ZnSb$_{2}$O$_{4}$ (P4$_{2}$/mbc, No. 135), neutral interstitial lithium atom, 28-atom cell, from the pure elements by DFT-r2SCAN -> defect formation energy 0.69 eV
InSb$_{3}$Se$_{3}$Te$_{3}$, neutral tellurium-on-selenium antisite defect (site 2 of 3) in a sheet, 20-atom cell, from the pure elements by DFT-r2SCAN (remark: doubtful: it includes the strain energy of another functional's geometry) -> defect formation energy 0.19 eV
HfZrGe$_{2}$O$_{8}$ (I$\bar{4}$, No. 82), neutral native oxygen interstitial, 24-atom cell, from the pure elements by DFT (LDA) (remark: doubtful: it includes the strain energy of another functional's geometry) -> defect formation energy 1.22 eV
WGeSi (Fmm2), neutral Si-on-Ge antisite (next to 1 Ge, 4 Si and 5 W), 27-atom cell, from the pure elements by DFT-r2SCAN (remark: doubtful: it includes the strain energy of another functional's geometry) -> defect formation energy -0.60 eV
AlCu (P4/mmm, No. 123), neutral interstitial hydrogen atom, 32-atom cell, Al-rich by DFT-r2SCAN -> defect formation energy 1.21 eV
Cu$_{3}$Sn (P6$_{3}$/mmc, No. 194), neutral copper vacancy, 24-atom cell, Cu-rich by DFT-PBEsol -> defect formation energy 0.48 eV
SiC (Cm, No. 8), neutral carbon vacancy (next to 3 C), 30-atom cell, Si-rich by MACE-MPA-0 (machine-learned potential) -> defect formation energy 1.30 eV
TaWS$_{4}$ (P$\bar{6}$m2, No. 187), neutral sulfur vacancy (next to 3 Ta), 24-atom cell, from the pure elements by DFT-r2SCAN (remark: doubtful: it includes the strain energy of another functional's geometry) -> defect formation energy 2.69 eV